DFT results

Crystal; Space group; Functional; Result
NbTaV4; F-43m, no. 216; SevenNet-l3i5 (machine-learned potential); formation energy -0.07 eV/atom
Cd3MgS4; R3m, no. 160; r2SCAN+D4; calculated band gap 1.88 eV